DFT results

1. SnPbGe10S2Se10 (space group Cm): vdW-DF-cx (remark: doubtful: it includes the strain energy of another functional's geometry) energy of mixing from SnGe5SSe5 and PbGe5SSe5 in the Pm structure 0.734 meV/atom